Calculated properties

Q: What does HSE06-D3//r2SCAN+rVV10 give for Si2Cl6 adsorbed on bare Ge(100), with buckled dimers (p(2×2)) (coverage 0.78 per nm², reacted: split into Si2Cl5 (on Ge) and Cl (on Ge), 1 Si-Cl bond opened) (remark: the same calculation in r2SCAN+rVV10 missed its lab check; other products may be lower)?
A: The adsorption energy with surface reaction, referenced to the gas-phase molecule (exothermic negative) is -2.32 eV.

Task: estimate the LAK result for CaAuAl in Pnma (r2SCAN structure, axes b < a < c).
Answer: G/A (ballistic) across (111) 0.388 ×10¹⁵ S/m²